DFT results

1. monoclinic La2CuTiO6 (space group P2_1/c): r2SCAN (remark: elastically unstable) 11 component of the elastic stiffness tensor in Voigt notation 259 GPa, 12 component of the elastic stiffness tensor in Voigt notation 121 GPa, 13 component of the elastic stiffness tensor in Voigt notation 124 GPa, 22 component of the elastic stiffness tensor in Voigt notation 177 GPa, 23 component of the elastic stiffness tensor in Voigt notation 103 GPa, 33 component of the elastic stiffness tensor in Voigt notation 311 GPa
2. tetragonal VRh3Pt12 (space group P4/mmm): r2SCAN shortest Pt–Pt bond length 2.73 Å, nearest-neighbour V–Pt distance 2.73 Å, nearest-neighbour Rh–Pt distance 2.74 Å
3. trigonal ZrTiSnC (space group P-3m1): r2SCAN ħω_p (intraband, unscreened) 4.12 eV, lowest bare plasma energy over all polarisations 2.35 eV, lowest volume plasmon energy Ep 16.15 eV, solar absorptance of an opaque sample 47 %, T_vis of a 10 nm film 24 %, hyperbolic window width 0.00 eV
4. C11H12NO5P (space group P21): r2SCAN+rVV10 electric field gradient Vzz at P -16.8 ×10²¹ V/m², electric field gradient asymmetry η at the phosphorus nucleus 0.03, electric field gradient Vzz at N -10.1 ×10²¹ V/m², electric field gradient asymmetry η at the nitrogen nucleus 0.39, magnitude of the N quadrupole coupling constant 5.00 MHz, position of the highest-frequency peak in the nitrogen NQR spectrum 4.24 MHz
5. orthorhombic Sr4FeSbO8 (space group Cmmm): r2SCAN+U shifted to the HSE06 gap refractive index along the a axis at 589 nm 1.94, b-axis refractive index at 589 nm 1.99, refractive index nc at 589 nm 1.94
6. tetragonal Ba3Er2O5Cl2 (space group I4/mmm): GW (G0W0 from r2SCAN) (remark: 4f levels left out) computed minimum direct band gap 5.93 eV, renormalisation factor Z at the valence-band maximum 0.76, CBM quasiparticle weight Z 0.85
7. rhombohedral BaCa2MgAu4 (space group R-3m): r2SCAN magnitude of the Ca quadrupole coupling constant 3.08 MHz, position of the highest-frequency peak in the calcium NQR spectrum 0.661 MHz, electric field gradient Vzz at Mg -0.41 ×10²¹ V/m², electric field gradient asymmetry η at the magnesium nucleus 0.00, magnitude of the Mg quadrupole coupling constant 1.99 MHz, position of the highest-frequency peak in the magnesium NQR spectrum 0.598 MHz
8. orthorhombic CsMnPaSe3 (space group Cmcm): r2SCAN+rVV10 saturation magnetisation μ_0M_s 0.19 T, spin polarization of the density of states at the Fermi level -100 %